DFT results

trigonal Cu2Al3 (space group P-3m1, No. 164), O_{i}, with one copper atom dislodged from its original site / r²SCAN (remark: another form has nearly the same energy) / distance of the O defect from the nearest ideal Cu lattice position 1.49 Å